Simulation summary

HLE16 gives Ge4 S2 Se1 Te1 in Pm, No. 6 a calculated band gap of 0.19 eV.